Computed values

r2SCAN+rVV10 run on clean W(110), reaction [C2H6N]* + Hf(OtBu)4 → OtBu* + [C2H6N]Hf(OtBu)3 (Hf(OtBu)4 = tetrakis(tert-butoxo)hafnium) at a full inhibitor layer of bis(dimethylamino)dimethylsilane (bound by SiMe2(NMe2)2 → SiC4H12N* + C2H6N*; 1.3 per nm²), 1.48 nm² periodic slab model (remark: not checked against measurements; from a constrained structure, not a true saddle) finished: E_TS − E(separated reactants) = 3.56 eV, barrier height measured from the adsorbed state = 4.48 eV
PBE0-D3(BJ)//ωB97X-D3(BJ) run on gaseous O2CH, name: the neutral radical of the formato ligand (remark: not checked against measurements) finished: VIE = 11.86 eV, adiabatic ionisation energy to the rearranged cation = 7.65 eV, EA_vert = 3.05 eV, vertical detachment energy (VDE) of the anion = 3.64 eV
transition-state theory on ωB97M-V//r2SCAN+rVV10 run on amorphous Si3N4 with 4.3 NH2 and 4.3 NH per nm², tricarbonyl(1,3-cyclohexadiene)ruthenium adsorbed on a full inhibitor layer of acetylacetone (enol) (bound by Hacac + NH2* → C5H7O2* + NH3; 3.4 per nm²), less one molecule per cell,, 1.16 nm² cell, gas at 10 Pa (remark: not checked against measurements; one patch of a glass that a learned potential made; the slab has a lower form; with estimated vibrations) finished: common logarithm of the fraction of sites occupied by the intact molecule at equilibrium at 250 °C, disregarding reactions = -6.7
r2SCAN run on In-Ga-Zn oxide (amorphous, 2:2:1 metal atomic ratio), O atom (bonded to 2 In and 1 Zn; 3.54 Å from the defect) at interstitial H (charge -1; as a hydroxyl; nearest metals Ga at 2.4 Å, Zn at 2.4 Å, Ga at 2.6 Å, In at 2.8 Å and Zn at 2.9 Å) (remark: such values missed their lab check; a learned potential made the glass; it may ionize in a larger cell; metals trap two of the electrons, and in HSE06 such forms are almost never as stable as charge +1) finished: ¹⁷O quadrupolar coupling constant C_Q = 4.44 MHz, η_Q = 0.17
HSE06 (partly with r2SCAN force constants) + T-matrix and Boltzmann transport run on 4H-SiC (space group P63mc), Ga on C's site, 4H polytype, hexagonal (h) C site, charge -1, no free-carrier scattering, 1e20 defects/cm³, averaged over directions (remark: the same calculation in r2SCAN missed its lab check on dopants that give free carriers; the defect's scattering is probably a little low) finished: 200 K lattice thermal conductivity = 293 W m⁻¹ K⁻¹, 400 K lattice thermal conductivity = 134 W m⁻¹ K⁻¹, 600 K lattice thermal conductivity = 92.7 W m⁻¹ K⁻¹
r2SCAN + T-matrix and Boltzmann transport run on zinc-blende GaP (space group F-43m), interstitial H, charge +1, no free-carrier scattering, 1e20 defects/cm³ (remark: this method missed its lab check on dopants that give free carriers; the defect's scattering is probably a little low; rough, as an atom is too loosely held to be harmonic) finished: average inverse relaxation time for phonon-defect scattering at 0.5 THz = 0.049 ns⁻¹, average inverse relaxation time for phonon-defect scattering at 1 THz = 1.2 ns⁻¹, average inverse relaxation time for phonon-defect scattering at 1.5 THz = 15 ns⁻¹, average inverse relaxation time for phonon-defect scattering at 2 THz = 150 ns⁻¹, average inverse relaxation time for phonon-defect scattering at 3 THz = 47 ns⁻¹
LAK on r2SCAN geometries run on amorphous In-Zn oxide (In:Zn = 1:1), O atom (bonded to 3 In and 1 Zn; 3.34 Å from the defect) at an O vacancy (charge 0; the missing O was bonded to 1 In and 3 Zn; nearest metals In at 1.5 Å, Zn at 1.7 Å, Zn at 2.4 Å, Zn at 2.4 Å and In at 3.4 Å) (remark: such values missed their lab check; a learned potential made the glass) finished: ¹⁷O quadrupolar coupling constant C_Q = 1.97 MHz
r2SCAN-D4//ωB97X-D3(BJ) run on the gas-phase dissociative ionization e⁻ + Si(NMe2)3(OiPr) → Si(NMe2)2(OiPr)⁺ + NMe2 + 2 e⁻ (remark: not checked against measurements) finished: thermodynamic energy threshold E_thr at 0 K = 9.17 eV
r2SCAN+rVV10 run on wurtzite-structure GaN containing 16.7 at.% calcium and 16.7 at.% tin relative to total cations, fully relaxed, single Ga32Ca8Sn8N48 SQS finished: mean BEC of Ga perpendicular to c = 2.70 e, Z*_33(Ga), mean, with axis 3 along c = 2.78 e, mean BEC of Ca perpendicular to c = 2.14 e, Z*_33(Ca), mean, with axis 3 along c = 2.24 e, mean BEC of Sn perpendicular to c = 3.26 e, Z*_33(Sn), mean, with axis 3 along c = 3.45 e
r2SCAN on HSE06 geometries run on Si, In–Al complex (InSi–AlSi), charge -1, spin 1/2, about C3v symmetry, nucleus: Si with 4 Si at 2.35 to 2.36 Å, 7.92 Å from the atom with the most spin, mean of 3 alike (remark: the isotropic part lacks core polarization) finished: isotropic HFCC of ²⁹Si = -11.8 MHz, ²⁹Si anisotropic hyperfine parameter b (with A∥ = a + 2b) = -1.70 MHz
ωB97M-V/SMD//B3LYP-D4 with 12 explicit outer waters and a learned potential's vibrations run on aqueous conversion of [Fe(C6H4O2)2(H2O)2]⁻ (octahedral, sextet, ligand bound by 4 phenolic O) to [Fe(C6H4O2)(C6H5O2)(OH)(H2O)]⁻ (trigonal bipyramidal, sextet, ligand bound by 3 phenolic O, protonated at phenolic O), balanced by liquid water; ligand, in any protonation state: catecholate (remark: not checked against measurements; unsure by about 10 kJ/mol) finished: standard-state Gibbs free energy change (25 °C) = 29.0 kJ/mol
r2SCAN run on YMgCu4 (space group F-43m) (remark: not checked against measurements) finished: Y-s fraction of the projected DOS at the Fermi energy = 9 %, Y-p fraction of the projected DOS at the Fermi energy = 2 %, Y d-orbital share of the PDOS at E_F = 28 %, Mg-s fraction of the projected DOS at the Fermi energy = 2 %, Mg-p fraction of the projected DOS at the Fermi energy = 7 %, Cu-s fraction of the projected DOS at the Fermi energy = 13 %
r2SCAN run on pristine GaAs(110), recoil ejection of As from the surface, kick 25° from the outward normal at a random open azimuth to the As atom, which has 3 As-Ga bonds to the surface and is outermost, 1.35 nm² cell at 0 K (remark: not checked against measurements) finished: E_removal (neutral As to infinite separation, unrelaxed) = 5.75 eV
LDA run on Ga-doped, O-deficient tetragonal ZrO2 (P42/nmc) with Ga on 6.25% of cation sites and compensating vacancies on 1.56% of O sites, epitaxial constraint: polar phase (001), biaxial strain -1%, orientation of lowest energy for this phase, 1 SQS, Zr30Ga2O63 (remark: the same calculation in r2SCAN+rVV10 missed its lab check) finished: one third of the trace of the static dielectric tensor at fixed strain = 35.3, clamped out-of-plane static dielectric constant with the c axis lying in the film plane = 42.8, ε_min^S (static, smallest principal value) = 20.6, intermediate principal value of the clamped static dielectric tensor = 42.2, maximum principal value of the clamped static dielectric tensor (constant strain) = 43.2
r2SCAN-D4//ωB97X-D3(BJ) run on gas-phase dissociative electron attachment e⁻ + Si(nPr)Cl3 → Si(nPr)Cl2 + Cl⁻ (remark: not checked against measurements) finished: thermodynamic energy threshold E_thr at 0 K = 1.11 eV
r2SCAN ΔSCF on r2SCAN+rVV10 geometries run on non-crystalline SiO2 carrying 4.1 OH per nm² of surface, surface O atom (bonded to Si, and to Si of the adsorbate; 0.4 Å below the adsorbate-free surface's top heavy atom) beside the adsorbed product of the step O-H* + SiMe3Cl → O-SiMe3* + HCl, at a coverage of 0.69/nm² (remark: its lab check passed, but had no case like this; one small patch, and a learned potential made the glass; the surface is metastable, as it has a lower form; the product may have lower forms) finished: O 1s core ionization energy (relative to the vacuum level of the surface with no adsorbate, calibrated using one experimental peak) = 537.59 eV, E_B(O 1s) − E_B(substrate O 1s) = -0.61 eV, O 1s initial-state shift vs. the substrate line = -0.62 eV, final-state (screening) contribution to the O 1s binding energy shift from the substrate line = 0.01 eV
a mean-field microkinetic model on RPBE//rev-vdW-DF2 (worse than guessing on published processes) run on Mo growth on Mo(110) by thermal ALD, half-cycle A: Mo(C6H6)2, half-cycle B: (CH3)3CNH2, doses: 10 Pa for 2 s then 100 Pa for 10 s, with 5 s purges (remark: this model missed its lab check; the model has no sink for the precursor's carbon, so any that stays limits growth; no growth of Mo, with solid Mo2C favoured; that may be false, as this functional puts deposition too far uphill; the precursor alone deposits more if its residues can form a compound) finished: net number of Mo atoms deposited per unit area per cycle at 300 °C = 0.00 atoms/nm², net number of Mo atoms deposited per unit area per cycle at 400 °C = 0.00 atoms/nm²
HSE06 run on baddeleyite (ZrO2), Sb on the Zr site (SbZr), charge 0, spin 1/2, about C1 symmetry, nucleus: O with 3 Zr at 2.15 to 2.23 Å and 1 Sb at 2.30 Å, 2.3 Å from the atom with the most spin (remark: this charge is never the stable one) finished: N_p↑ − N_p↓ in the atom's PAW sphere = 0.099 electrons
optB88-vdW on rev-vdW-DF2 geometries run on adsorbate-free monoclinic HfO2(001) surface, ordered monolayer of the alcohol C4H10O (R-OH → RO* + H*, R = butyl, H* on a surface anion) (remark: not checked against measurements; a small difference, which magnifies errors) finished: reaction energy ΔE_r per molecule inserted into the monolayer (from 2.53 to 3.79 molecules/nm², negative if downhill) = -2.4 eV
optB88-vdW//r2SCAN+rVV10 run on amorphous MoO3, OH coverage 4.1 nm⁻² (native MoOx model), reaction O-H* + Hf(NMe2)4 → O-Hf(NMe2)3* + HNMe2 (Hf(NMe2)4 = tetrakis(dimethylamido)hafnium) at a full inhibitor layer of aniline (bound by aniline + OH* → C6H6N* + H2O; 2.7 per nm²), 1.46 nm² periodic slab model (remark: not checked against measurements; one patch of a glass that a learned potential made) finished: reaction energy before product desorption, relative to the separated reactants = -3.16 eV
scalar-relativistic r2SCAN run on an isolated pair of neutral Cd and Ir atoms, lowest electronic state found, relative to the separate atoms (remark: not checked against measurements; lacks spin-orbit coupling, which matters here) finished: interaction potential at an internuclear distance of 1.1 Å = 180.8 eV, interaction potential at an internuclear distance of 1.2 Å = 117.0 eV, interaction potential at an internuclear distance of 1.3 Å = 75.90 eV, interaction potential at an internuclear distance of 1.4 Å = 49.23 eV, interaction potential at an internuclear distance of 1.5 Å = 31.90 eV, interaction potential at an internuclear distance of 1.6 Å = 20.57 eV
r2SCAN run on Ge, diffusion of interstitial Mg, path: the lowest for long-range travel, charge +2 (remark: this method missed its lab check) finished: migration barrier at a hydrostatic volumetric strain of -1.5% = 0.817 eV, migration barrier at a hydrostatic volumetric strain of +1.5% = 0.744 eV, minimum hopping barrier among orientations at ε_biaxial = -2% in the (001) plane = 0.842 eV, minimum hopping barrier among orientations at ε_biaxial = +2% in the (001) plane = 0.716 eV, minimum hopping barrier among orientations at ε = -1% under uniaxial stress σ ∥ [110] = 0.778 eV, minimum hopping barrier among orientations at ε = +1% under uniaxial stress σ ∥ [110] = 0.749 eV
RPBE//rev-vdW-DF2 run on TaI2 adsorbate on TaSi2(10-12), Si-terminated (remark: the same calculation in rev-vdW-DF2 missed its lab check; the surface itself rearranges) finished: E_form (ref. Ta(s), HI(g), H2(g)) = -2.20 eV
LAK on r2SCAN geometries run on amorphous InGaZnO4 (a-InGaZnO4), H atom (neighbours Ga at 1.71 Å (which has 3 O), Ga at 1.75 Å (3 O); nearest O at 2.78 and 2.83 Å) at an O vacancy holding two H (charge +2; as one H on metal and a hydroxyl; the missing O was bonded to 2 Ga and 1 Zn; nearest metals Ga at 1.8 Å, Ga at 1.9 Å, Zn at 2.5 Å, Zn at 3.9 Å and Ga at 3.9 Å) (remark: such values missed their lab check, which had only other elements; a learned potential made the glass) finished: ²H quadrupole coupling C_Q (eQV_zz/h) = 0.071 MHz, η_Q = 0.24
HSE06 on r2SCAN geometries run on 1.3×10²¹ cm⁻³ B-doped SiC (polytype 4H, P63mc, Si-site dopant fraction 2.78%), periodically repeated neutral dopants, h site coordinated by 4 C, r2SCAN lattice constants of the pristine host, site symmetry 3m, no SOC (remark: this method missed its lab check; another form is close in energy, and other methods may prefer it) finished: calculated doping-induced band gap change between the host-like band edges = -0.122 eV
HSE06 (partly with r2SCAN force constants) + T-matrix and Boltzmann transport run on MgO, Pb on the Mg site (PbMg), 1 × 10²⁰ neutral defects per cubic centimeter (remark: the same calculation in r2SCAN missed its lab check) finished: average phonon-defect relaxation rate 1/τ at 2 THz, mass mismatch only = 15 ns⁻¹, average phonon-defect relaxation rate 1/τ at 3 THz, mass mismatch only = 690 ns⁻¹, average phonon-defect relaxation rate 1/τ at 4 THz, mass mismatch only = 150 ns⁻¹, average phonon-defect relaxation rate 1/τ at 6 THz, mass mismatch only = 44 ns⁻¹, average phonon-defect relaxation rate 1/τ at 8 THz, mass mismatch only = 26 ns⁻¹, average phonon-defect relaxation rate 1/τ at 12 THz, mass mismatch only = 22 ns⁻¹
RPBE run on tetragonal Hf2Ni2Sn (space group P4/mbm, tetragonal) (remark: the lattice has imaginary phonons at 295 K in one or more functionals) finished: a = 7.1416 Å, c-axis length = 3.4308 Å
scalar-relativistic r2SCAN run on neutral Mn atom interacting with a neutral Cd atom in vacuum, lowest electronic state found, relative to the separated-atom limit (remark: not checked against measurements) finished: interaction potential at an internuclear distance of 0.7 Å = 581.9 eV, interaction potential at an internuclear distance of 0.8 Å = 346.1 eV, interaction potential at an internuclear distance of 0.9 Å = 217.0 eV, interaction potential at an internuclear distance of 1 Å = 141.3 eV, interaction potential at an internuclear distance of 1.1 Å = 94.39 eV, interaction potential at an internuclear distance of 1.2 Å = 63.47 eV
a collision-limit estimate on ωB97M-V//PBE0-D3(BJ) with Lindemann falloff run on gas-phase reaction SiI3OCH(CH2N(CH3)2)(CH3) → SiI2OCH(CH2N(CH3)2)(CH3) + I (remark: not checked against measurements) finished: log10 of the upper limit to the rate constant in s⁻¹ at 300 °C in 100 Pa of N2 = -5.6
harmonic transition-state theory on r2SCAN+rVV10//rev-vdW-DF2 run on the reaction IrO(acac)* → IrO* + acac* on Ir(211), acac: acetylacetonate (remark: the same calculation in rev-vdW-DF2 missed its lab check on barriers; the barrier may be too low, as DFT didn't follow the whole path) finished: log10 of the forward rate constant in s⁻¹ at 200 °C = 6.5, log10 of the forward rate constant in s⁻¹ at 300 °C = 7.6, log10 of the forward rate constant in s⁻¹ at 400 °C = 8.3, log10 of the reverse rate constant in s⁻¹ at 300 °C, per site at unit coverages = 1.6
r2SCAN + a Boltzmann size-effect model run on D022 Al3Nb (space group I4/mmm, tetragonal), (101) surface orientation, [010] transport direction, no grain boundaries, purely diffuse surface scattering, D0_22-ordered tetragonal phase (remark: not checked against measurements; its bulk resistivity comes from a calculation that missed its lab check) finished: 295 K resistivity of a square nanowire, 5 nm × 5 nm cross-section = 175 μΩ-cm, 295 K resistivity of a square nanowire, 10 nm × 10 nm cross-section = 103 μΩ-cm, 295 K resistivity of a square nanowire, 20 nm × 20 nm cross-section = 65.7 μΩ-cm
PBEsol run on perovskite LaAlO3, (001) film at +2% biaxial strain, space group Imma (remark: not checked against measurements) finished: calculated energy gap = 3.51 eV